Computed values

BaPt5 (space group #191) / WC / E_form: -0.46 eV per atom
In4S4TeSe (space group C2/m) / DFT (LDA) (remark: doubtful: it includes the strain energy of another functional's geometry) / E_form: -0.45 eV per atom
Y2Ni2Ga (space group Immm) / DFT (r2SCAN) / E_form: -0.57 eV per atom
HfZrSn2Se8 (space group #119) / DFT (r2SCAN) / E_form: -0.77 eV per atom
HfGeN2O (space group I4mm) / DFT (r2SCAN) / E_form: -1.27 eV per atom
aluminum monotelluride (space group #225) / PET-OMat-S (machine-learned potential) (remark: doubtful: it includes the strain energy of another functional's geometry) / E_form: -0.20 eV per atom
Tl2AgRhH6 (space group #164) / DFT (PBEsol) / E_form: 0.05 eV per atom
SnSiGe2 (space group P3m1) / AM05 (remark: doubtful: it includes the strain energy of another functional's geometry) / E_form: 0.08 eV per atom
HfMo2VC4 (space group I4/mmm) / DFT (r2SCAN) / E_form: -0.34 eV per atom
TiZn2Al (space group #123) / DFT (r2SCAN) / E_form: -0.36 eV per atom
Rb2CdF4 (space group #139) / r²SCAN+D3(BJ)-ATM / E_form: -2.79 eV per atom
PdAuNiSn2 (space group P3m1) / BLYP (remark: doubtful: it includes the strain energy of another functional's geometry) / E_form: -0.07 eV per atom
Hg6S2Te3Se (space group #1) / hybrid DFT (HSE06) / E_form: -0.26 eV per atom
Sc6TaNbO2 (space group Fm-3m) / DFT (r2SCAN) / E_form: -1.15 eV per atom
NiPtPd8Bi2 (space group #12) / optB86b-vdW / E_form: -0.13 eV per atom
Heusler LuAu2In / TM / E_form: -0.64 eV per atom
MgZnGeO4 (space group Imma) / hybrid DFT (HSE06) / E_form: -2.05 eV per atom
Eu2Mg4AgAu (space group #38) / DFT (PBEsol) / E_form: -0.37 eV per atom
Ti5Au (space group #65) / r²SCAN+SOC / E_form: -0.19 eV per atom
Au2Al2SeS3 (space group Cm) / DFT (r2SCAN) / E_form: -0.70 eV per atom
Mg2Zn2Se3Te (space group #160) / DFT (PBEsol) / E_form: -0.86 eV per atom
Sc4C2SbAs (space group P-6m2) / LAK (remark: doubtful: it includes the strain energy of another functional's geometry) / E_form: -0.83 eV per atom
MgYPt2 (space group P4/mmm) / hybrid DFT (HSE06) / E_form: -1.13 eV per atom
AlRuGa (space group #63) / optB88-vdW (remark: doubtful: it includes the strain energy of another functional's geometry) / E_form: -0.47 eV per atom